Simulation summary

According to LDA, TaMo2 (Fmmm) has a DOS near EF (about ±0.2 eV) of 0.534 states/eV per atom and a mean magnitude of the group velocity on the Fermi surface of 7.380 10⁵ m/s.

According to PBEsol, the point defect Se_As (next to 1 Al and 3 Ga) in AlAs3Ga2 (Cm) ((001)-oriented, in-plane biaxial strain of -1%, 1 of 15 sites doped) has a substitutional energy of 0.4 eV.